DFT results

According to r²SCAN+rVV10, K3NaSe2 (Ibam) has a m_h* (∥ c) of 5.3 mₑ and an a-axis hole effective mass of 7.2 mₑ.